Relaxed structures from a DFT study of Au on Ga's site at the Ga core of the Frank partial of vacancy type in GaAs (F-43m)

They can include metastable forms and reference structures, such as a clean host or a free molecule. Learned potentials proposed many of the starting structures, and made any amorphous part.

The defect in the dipole's cell (As308AuGa307), relaxed in r2SCAN:
616
Lattice="21.3215 -21.2769 -1.8854 20.0624 21.2769 1.9412 0 0 16.0337" pbc="T T T"
Ga 26.353 -1.229 -0.057
Ga 26.287 -11.045 0.027
As 26.285 -8.59 0.033
Ga 28.537 -7.632 -0.009
As 33.062 -7.426 0.034
Ga 7.864 -6.644 0.044
As 28.511 -5.23 0.012
Ga 23.991 -4.544 0.031
As 7.913 -4.173 0.033
Ga 30.546 -3.891 0.01
As 35.288 -3.724 0.044
Ga 10.276 -3.618 -0.029
Ga 3.357 -2.958 0.03
As 24.089 -2.111 0.042
Ga 29.568 -1.695 0.008
As 3.505 -0.472 0.043
As 37.734 -0.351 0.043
As 19.114 -18.339 0.089
Ga 21.5 -17.578 0.093
As 21.586 -15.116 0.073
Ga 23.943 -14.339 0.06
Ga 16.952 -14.095 0.076
As 23.968 -11.877 0.051
As 17.001 -11.632 0.071
Ga 19.346 -10.947 0.066
Ga 12.427 -10.406 0.078
As 19.373 -8.498 0.064
As 12.442 -7.951 0.09
Ga 21.694 -7.755 0.053
Ga 14.809 -7.389 0.061
Ga 35.276 -6.248 0.051
As 21.693 -5.31 0.054
As 14.841 -4.957 0.064
Ga 17.186 -4.325 0.071
Ga 37.65 -2.846 0.05
As 17.241 -1.906 0.097
Ga 19.557 -1.172 0.08
Ga 12.698 -0.591 0.101
Ga 14.954 2.126 0.22
As 12.6 1.741 0.876
Ga 9.472 7.58 1.791
As 7.362 6.189 1.941
As 14.091 7.667 1.926
As 9.53 10.042 1.882
As 16.307 11.032 1.949
Ga 11.679 11.353 1.915
Ga 27.461 -14.285 2.038
As 27.472 -11.781 2.043
Ga 29.68 -10.61 2.022
As 29.743 -8.138 2.037
Ga 25.121 -7.809 2.043
Ga 31.867 -6.772 2.043
As 25.073 -5.375 2.044
Ga 27.324 -4.518 1.999
As 31.894 -4.218 2.013
As 4.507 -3.838 2.033
Ga 6.895 -3.168 2.035
Ga 34.083 -2.889 2.039
As 27.472 -2.118 1.989
As 7.176 -0.653 2.025
As 34.112 -0.283 2.029
Ga 4.819 0.318 2.022
Ga 38.968 0.459 2.049
Ga 25.32 1.927 2.046
As 4.973 2.82 2.012
As 32.177 3.504 2.003
Ga 7.379 3.61 2.02
Ga 34.56 4.044 2.016
As 25.315 4.338 2.026
As 18.538 4.525 2.046
Ga 27.665 4.896 2.027
Ga 20.829 5.3 2.029
As 34.66 6.527 2.01
As 27.731 7.336 2.007
As 20.847 7.74 1.993
Ga 30.105 7.857 2.007
Ga 23.164 8.472 1.997
Ga 16.339 8.589 1.964
As 30.123 10.315 1.998
As 23.189 10.917 1.981
Ga 25.529 11.595 1.988
Ga 18.614 11.867 1.963
As 25.563 14.045 1.977
As 18.638 14.323 1.954
Ga 20.979 15.103 1.965
As 21.048 17.563 1.958
As 22.686 -18.405 2.103
Ga 17.947 -17.487 2.093
As 25.121 -15.145 2.069
As 18.065 -15.011 2.081
Ga 20.424 -14.281 2.079
As 20.471 -11.821 2.07
As 13.544 -11.339 2.071
Ga 22.805 -11.06 2.059
Ga 15.896 -10.717 2.075
As 22.816 -8.61 2.057
As 15.917 -8.266 2.076
As 8.957 -7.572 2.055
Ga 18.264 -7.622 2.07
Ga 11.305 -6.966 2.065
As 18.288 -5.185 2.076
As 11.32 -4.481 2.072
Ga 20.601 -4.453 2.066
Ga 13.728 -4.113 2.07
As 20.691 -2.018 2.071
As 13.701 -1.717 2.079
Ga 23.005 -1.258 2.072
Ga 16.078 -1.071 2.086
Ga 31.934 1.029 2.054
As 23.003 1.17 2.054
As 16.256 1.321 2.095
Ga 18.526 2.095 2.068
Ga 13.994 5.272 2.13
As 11.57 4.753 2.543
Au 29.571 -1.485 3.144
As 12.745 1.503 3.39
As 10.85 6.893 3.665
Ga 12.895 8.294 3.908
As 12.888 10.73 3.924
As 15.149 14.259 3.942
As 17.507 17.602 3.946
As 19.982 20.877 3.948
Ga 26.281 -11.023 4.049
As 12.443 -7.941 4.046
Ga 28.521 -7.518 4.039
As 33.067 -7.436 4.039
Ga 30.523 -3.762 3.962
As 35.282 -3.717 4.046
Ga 3.357 -2.961 4.029
As 3.509 -0.476 4.001
Ga 1.173 0.398 3.996
Ga 35.393 0.53 4.032
As 26.439 1.109 4.047
Ga 15.042 2.118 4.031
As 8.557 2.615 4.048
As 35.629 3.057 4.029
Ga 3.755 3.654 3.997
As 28.763 4.029 4.032
As 21.919 4.446 4.038
Ga 31.134 4.469 4.029
Ga 24.23 5.176 4.041
Ga 17.434 5.349 4.048
As 31.212 6.928 4.017
Ga 33.575 7.477 4.019
As 24.276 7.609 4
As 17.44 7.783 3.987
Ga 26.617 8.259 3.986
Ga 19.738 8.585 3.998
As 26.644 10.696 3.986
As 19.75 11.034 3.974
Ga 29.015 11.244 4
Ga 15.132 11.781 3.952
Ga 22.078 11.793 3.982
As 22.122 14.251 3.972
Ga 24.475 14.964 3.983
Ga 17.47 15.133 3.955
Ga 19.877 18.401 3.957
As 19.117 -18.339 4.102
Ga 21.503 -17.58 4.108
As 21.587 -15.116 4.086
Ga 23.943 -14.336 4.077
Ga 16.947 -14.105 4.083
As 23.966 -11.87 4.066
As 16.998 -11.641 4.077
Ga 19.343 -10.951 4.075
Ga 12.433 -10.396 4.06
As 26.29 -8.556 4.053
As 19.372 -8.502 4.074
Ga 21.694 -7.759 4.066
Ga 14.807 -7.371 4.087
Ga 7.857 -6.64 4.059
Ga 35.276 -6.244 4.052
As 21.697 -5.315 4.07
As 28.461 -5.09 4.056
As 14.832 -4.933 4.097
Ga 23.993 -4.542 4.067
Ga 17.181 -4.323 4.081
As 7.899 -4.166 4.064
Ga 37.646 -2.843 4.061
As 24.101 -2.114 4.088
As 17.239 -1.904 4.07
Ga 26.396 -1.274 4.086
Ga 19.553 -1.167 4.061
Ga 12.706 -0.784 4.138
As 37.734 -0.348 4.053
As 30.73 0.414 4.084
As 19.566 1.263 4.096
Ga 21.87 2.011 4.057
As 15.17 4.512 4.09
Ga 10.266 -3.643 4.178
Ga 8.25 0.112 4.15
Ga 11.029 3.096 4.255
As 10.351 -1.223 4.818
Ga 28.699 1.704 4.787
Ga 9.559 7.336 5.788
As 9.599 9.89 5.833
As 7.351 6.152 5.903
As 13.993 7.536 5.939
Ga 11.681 11.333 5.925
Ga 27.496 -14.306 6.049
As 27.489 -11.797 6.038
Ga 29.712 -10.652 5.953
As 29.766 -8.165 6.005
Ga 31.851 -6.716 6.006
As 31.831 -4.15 5.996
As 4.471 -3.853 6.042
Ga 34.072 -2.916 6.046
Ga 4.671 0.339 6.032
Ga 25.254 1.886 6.038
As 4.957 2.823 6.001
As 32.171 3.414 6.029
Ga 7.38 3.602 6.02
Ga 34.54 4.026 6.036
As 25.35 4.318 6.024
Ga 27.688 5.011 6.002
Ga 20.813 5.289 6.043
As 34.654 6.512 6.027
As 27.718 7.418 6.001
As 20.86 7.732 5.998
Ga 30.107 7.874 6.013
Ga 16.252 8.521 5.98
Ga 23.173 8.473 6.001
As 30.129 10.328 6.007
As 23.191 10.916 5.988
As 16.284 10.985 5.96
Ga 25.535 11.576 5.994
Ga 18.595 11.845 5.973
As 25.562 14.032 5.989
As 18.629 14.308 5.962
Ga 20.972 15.095 5.971
As 21.046 17.558 5.962
As 22.699 -18.404 6.116
Ga 17.946 -17.486 6.104
As 25.141 -15.145 6.077
As 18.064 -15.008 6.091
Ga 20.422 -14.276 6.088
As 20.475 -11.814 6.08
As 13.533 -11.319 6.078
Ga 22.808 -11.044 6.07
Ga 15.893 -10.731 6.081
As 22.83 -8.589 6.07
As 15.916 -8.287 6.079
Ga 25.137 -7.767 6.06
As 8.97 -7.579 6.061
Ga 18.259 -7.629 6.079
Ga 11.354 -7.094 6.078
As 25.124 -5.323 6.071
As 18.278 -5.194 6.083
As 11.407 -4.665 6.085
Ga 20.589 -4.462 6.075
Ga 27.361 -4.362 6.107
Ga 13.741 -4.01 6.104
Ga 6.836 -3.168 6.065
As 20.638 -2.028 6.078
As 27.643 -1.96 6.143
As 13.852 -1.565 6.145
Ga 22.947 -1.269 6.074
Ga 16.2 -1.03 6.092
As 6.926 -0.637 6.086
As 34.197 -0.324 6.064
Ga 38.978 0.458 6.061
Ga 32.025 0.875 6.1
As 22.961 1.159 6.054
As 16.057 1.374 6.137
Ga 18.392 2.109 6.083
As 18.51 4.536 6.072
Ga 13.898 5.086 6.075
As 12.109 3.442 6.388
As 10.382 -1.187 7.344
Ga 28.63 1.787 7.268
As 10.708 6.873 7.843
Ga 29.515 -1.692 7.898
Ga 12.829 8.216 7.935
As 12.873 10.682 7.93
As 15.141 14.255 7.946
Ga 26.288 -11.038 8.05
Ga 28.535 -7.611 8.035
As 33.049 -7.404 8.016
As 7.914 -4.173 8.049
Ga 10.276 -3.618 7.987
Ga 3.357 -2.958 8.047
Ga 26.295 -1.267 8.046
Ga 8.336 0.208 7.965
Ga 1.171 0.399 8.037
As 30.561 0.479 8.039
As 26.407 1.122 8.043
As 8.59 2.824 8.047
As 35.631 3.049 8.042
Ga 3.775 3.655 8.007
As 28.74 4.09 8.003
As 21.927 4.445 8.04
Ga 31.126 4.47 8.015
Ga 24.235 5.178 8.01
As 31.21 6.93 8.017
Ga 33.569 7.491 8.024
As 24.274 7.61 8.009
As 17.449 7.783 7.981
Ga 26.617 8.25 8.021
Ga 19.745 8.582 7.991
As 26.641 10.688 8.006
As 19.751 11.03 7.979
Ga 29.009 11.241 8.009
Ga 15.113 11.768 7.954
Ga 22.076 11.788 7.988
As 22.112 14.244 7.979
Ga 24.462 14.954 7.986
Ga 17.466 15.131 7.961
As 17.509 17.602 7.953
Ga 19.884 18.403 7.964
As 20.008 20.881 7.957
As 19.116 -18.341 8.109
Ga 21.501 -17.578 8.112
As 21.587 -15.115 8.091
Ga 23.943 -14.336 8.079
Ga 16.946 -14.102 8.094
As 23.969 -11.873 8.069
As 16.998 -11.638 8.088
Ga 19.343 -10.95 8.084
Ga 12.427 -10.406 8.094
As 26.289 -8.582 8.055
As 19.37 -8.501 8.083
As 12.441 -7.951 8.107
Ga 21.691 -7.757 8.075
Ga 14.808 -7.39 8.079
Ga 7.864 -6.643 8.059
Ga 35.271 -6.245 8.059
As 21.69 -5.314 8.08
As 28.519 -5.21 8.054
As 14.839 -4.958 8.082
Ga 23.985 -4.54 8.075
Ga 17.183 -4.326 8.089
Ga 30.543 -3.847 8.065
As 35.277 -3.723 8.056
Ga 37.643 -2.848 8.068
As 24.034 -2.111 8.098
As 17.233 -1.907 8.113
Ga 19.545 -1.171 8.096
Ga 12.7 -0.592 8.115
As 3.505 -0.472 8.061
As 37.741 -0.353 8.073
Ga 35.402 0.52 8.08
As 19.572 1.259 8.057
Ga 21.874 2.011 8.056
As 15.112 4.528 8.119
Ga 17.39 5.352 8.081
Ga 14.957 2.123 8.236
Ga 10.731 4.364 8.164
As 12.602 1.74 8.891
Ga 9.473 7.582 9.8
As 14.092 7.667 9.939
As 9.533 10.046 9.887
Ga 11.675 11.371 9.91
Ga 29.689 -10.621 10.032
As 29.766 -8.159 10.05
Ga 31.892 -6.768 10.049
As 31.895 -4.262 10.047
As 4.508 -3.84 10.049
As 27.711 -1.948 10.047
As 7.178 -0.653 10.042
Ga 4.821 0.318 10.039
Ga 25.306 1.949 10.043
As 4.974 2.82 10.028
As 32.162 3.466 10.033
Ga 7.38 3.61 10.036
Ga 34.544 4.03 10.04
As 25.303 4.355 10.04
Ga 27.651 4.911 10.025
Ga 20.83 5.301 10.042
As 7.364 6.19 9.955
As 34.652 6.516 10.029
As 27.728 7.347 10.016
As 20.848 7.74 10.009
Ga 30.104 7.858 10.022
Ga 23.164 8.473 10.01
Ga 16.34 8.59 9.979
As 30.122 10.316 10.015
As 23.189 10.917 9.996
As 16.307 11.032 9.964
Ga 25.53 11.593 10
Ga 18.615 11.867 9.979
As 25.563 14.044 9.992
As 18.638 14.323 9.969
Ga 20.979 15.102 9.981
As 21.048 17.563 9.975
As 22.688 -18.406 10.12
Ga 17.945 -17.489 10.11
As 25.123 -15.146 10.085
As 18.066 -15.01 10.098
Ga 20.426 -14.276 10.095
Ga 27.463 -14.288 10.053
As 20.479 -11.813 10.086
As 27.477 -11.787 10.058
As 13.544 -11.338 10.088
Ga 22.814 -11.044 10.076
Ga 15.895 -10.717 10.092
As 22.838 -8.586 10.074
As 15.916 -8.267 10.094
Ga 25.147 -7.763 10.061
As 8.956 -7.569 10.071
Ga 18.262 -7.622 10.088
Ga 11.305 -6.965 10.082
As 25.148 -5.314 10.064
As 18.282 -5.186 10.095
As 11.32 -4.48 10.089
Ga 20.594 -4.453 10.086
Ga 27.407 -4.377 10.054
Ga 13.727 -4.112 10.087
Ga 6.895 -3.168 10.052
Ga 34.063 -2.924 10.061
As 20.656 -2.017 10.098
As 13.698 -1.717 10.097
Ga 22.953 -1.246 10.096
Ga 16.073 -1.07 10.104
As 34.083 -0.302 10.059
Ga 38.971 0.456 10.074
Ga 31.883 0.981 10.054
As 22.991 1.18 10.069
As 16.257 1.322 10.113
Ga 18.526 2.096 10.082
As 18.539 4.526 10.062
Ga 13.995 5.272 10.145
As 11.571 4.755 10.556
As 12.746 1.504 11.407
As 10.849 6.896 11.677
Ga 12.892 8.301 11.915
As 12.882 10.738 11.925
Ga 28.513 -7.584 12.043
As 33.077 -7.458 12.05
Ga 30.548 -3.865 12.045
Ga 3.358 -2.962 12.044
Ga 29.522 -1.697 11.958
Ga 26.359 -1.243 12.041
As 3.512 -0.478 12.018
Ga 1.177 0.397 12.014
Ga 15.042 2.12 12.049
As 35.625 3.049 12.047
Ga 3.756 3.653 12.014
Ga 31.126 4.472 12.047
As 31.211 6.932 12.031
Ga 33.574 7.479 12.035
As 24.274 7.618 12.017
As 17.439 7.784 12.004
Ga 26.614 8.266 11.999
Ga 19.739 8.584 12.015
As 26.643 10.702 12.001
As 19.75 11.034 11.991
Ga 29.015 11.247 12.015
Ga 15.129 11.782 11.964
Ga 22.078 11.791 11.999
As 22.121 14.249 11.988
As 15.144 14.259 11.952
Ga 24.476 14.962 11.999
Ga 17.466 15.131 11.969
As 17.504 17.6 11.962
Ga 19.876 18.399 11.973
As 19.984 20.876 11.969
As 19.117 -18.341 12.116
Ga 21.502 -17.582 12.123
As 21.585 -15.118 12.102
Ga 23.941 -14.341 12.092
Ga 16.946 -14.106 12.099
As 23.962 -11.876 12.082
As 17 -11.641 12.093
Ga 26.276 -11.04 12.063
Ga 19.345 -10.949 12.091
Ga 12.434 -10.393 12.076
As 26.282 -8.581 12.065
As 19.375 -8.5 12.089
As 12.444 -7.938 12.063
Ga 21.698 -7.755 12.08
Ga 14.807 -7.369 12.103
Ga 7.857 -6.639 12.076
Ga 35.278 -6.256 12.071
As 21.704 -5.311 12.084
As 28.502 -5.188 12.057
As 14.829 -4.932 12.114
Ga 24.005 -4.543 12.069
Ga 17.177 -4.322 12.098
As 7.899 -4.165 12.081
As 35.284 -3.73 12.063
Ga 37.644 -2.846 12.078
As 24.088 -2.111 12.085
As 17.227 -1.902 12.093
Ga 19.535 -1.162 12.087
As 37.721 -0.351 12.072
As 30.54 0.488 12.056
Ga 35.371 0.518 12.055
As 26.397 1.141 12.063
As 19.561 1.268 12.115
Ga 21.863 2.019 12.072
As 8.557 2.615 12.064
As 28.739 4.107 12.053
As 15.17 4.514 12.107
As 21.916 4.453 12.057
Ga 24.224 5.188 12.059
Ga 17.434 5.35 12.065
Ga 10.266 -3.642 12.195
Ga 12.705 -0.782 12.156
Ga 8.251 0.112 12.167
Ga 11.03 3.099 12.269
As 10.352 -1.222 12.836
Ga 28.615 1.815 12.809
Ga 9.562 7.328 13.804
As 9.603 9.876 13.846
As 7.352 6.147 13.919
Ga 11.684 11.321 13.938
Ga 29.719 -10.673 13.971
As 29.781 -8.197 14.012
Ga 31.89 -6.773 14.044
As 31.889 -4.26 14.045
As 27.757 -1.952 14.039
Ga 4.672 0.338 14.048
As 4.957 2.821 14.017
As 32.16 3.41 14.039
Ga 7.38 3.6 14.037
Ga 34.532 4.022 14.047
As 25.344 4.337 14.045
Ga 27.675 5.053 14.036
As 34.651 6.51 14.041
As 13.987 7.545 13.953
As 27.713 7.45 14.025
As 20.86 7.733 14.017
Ga 30.107 7.883 14.027
Ga 16.249 8.523 13.997
Ga 23.173 8.474 14.022
As 30.131 10.335 14.022
As 23.19 10.917 14.007
As 16.279 10.987 13.976
Ga 25.535 11.576 14.013
Ga 18.592 11.844 13.99
As 25.562 14.031 14.007
As 18.626 14.307 13.978
Ga 20.971 15.093 13.988
As 21.046 17.556 13.977
As 22.698 -18.405 14.131
Ga 17.946 -17.485 14.115
As 25.14 -15.149 14.093
As 18.065 -15.006 14.106
Ga 20.424 -14.275 14.103
Ga 27.497 -14.312 14.065
As 20.477 -11.812 14.095
As 27.491 -11.806 14.053
As 13.535 -11.315 14.094
Ga 22.811 -11.042 14.086
Ga 15.895 -10.728 14.096
As 22.836 -8.584 14.083
As 15.919 -8.284 14.095
Ga 25.145 -7.763 14.069
As 8.97 -7.578 14.078
Ga 18.261 -7.626 14.094
Ga 11.354 -7.093 14.095
As 25.147 -5.313 14.071
As 18.279 -5.192 14.097
As 11.406 -4.665 14.103
Ga 20.591 -4.459 14.084
Ga 27.405 -4.377 14.06
Ga 13.74 -4.008 14.122
As 4.47 -3.853 14.059
Ga 6.836 -3.168 14.082
Ga 34.076 -2.937 14.067
As 20.643 -2.025 14.091
Ga 22.952 -1.262 14.081
Ga 16.196 -1.028 14.115
As 6.927 -0.637 14.102
As 34.137 -0.328 14.067
Ga 38.978 0.455 14.073
Ga 31.935 0.87 14.06
As 22.947 1.166 14.074
Ga 25.229 1.908 14.058
Ga 18.391 2.112 14.104
As 18.509 4.539 14.091
Ga 13.896 5.093 14.09
Ga 20.813 5.29 14.064
As 13.849 -1.563 14.166
As 16.056 1.376 14.156
As 12.108 3.447 14.403
Ga 28.629 1.819 15.283
As 10.38 -1.187 15.363
As 10.705 6.872 15.865
Ga 8.335 0.208 15.983
As 26.413 1.148 16.049
As 35.631 3.051 16.049
Ga 3.775 3.652 16.023
As 28.743 4.116 16.021
Ga 31.129 4.488 16.021
Ga 24.236 5.179 16.039
As 31.212 6.943 16.029
Ga 33.573 7.497 16.038
As 24.274 7.611 16.032
As 17.446 7.784 15.999
Ga 12.827 8.216 15.956
Ga 19.743 8.583 16.01
As 12.869 10.681 15.954
As 26.64 10.693 16.03
As 19.749 11.031 15.996
Ga 29.01 11.242 16.026
Ga 15.11 11.765 15.974
Ga 22.075 11.788 16.007
As 22.111 14.243 15.996
As 15.141 14.251 15.968
Ga 24.461 14.953 16.004
Ga 17.465 15.129 15.979
As 17.511 17.6 15.969
Ga 19.885 18.402 15.98
As 20.008 20.88 15.972
Ga 1.171 0.398 16.052
As 30.556 0.508 16.078
Ga 35.392 0.521 16.068
As 19.572 1.259 16.077
Ga 21.874 2.01 16.083
As 8.589 2.824 16.065
As 21.928 4.445 16.062
As 15.108 4.532 16.135
Ga 17.387 5.353 16.099
Ga 26.615 8.257 16.052
Ga 10.732 4.363 16.184
